{"compound": "monoclinic Re15ZrO32", "space_group": "C2", "method": "r²SCAN", "volume [Å³/atom]": 10.6}
{"compound": "double perovskite strontium aluminum tantalate", "space_group": "Fm-3m", "method": "G0W0@r2SCAN (with r2SCAN's spin-orbit coupling added)", "calculated smallest direct gap from G0W0 with spin-orbit coupling [eV]": 5.86, "calculated ΔE_g (direct minus fundamental, SOC-corrected G0W0) [eV]": 0.00}